Computed values

We ran r²SCAN on wolframite-type ScTaO4 in No. 13 and found that its shear modulus is 79 GPa and its Young's modulus is 209 GPa.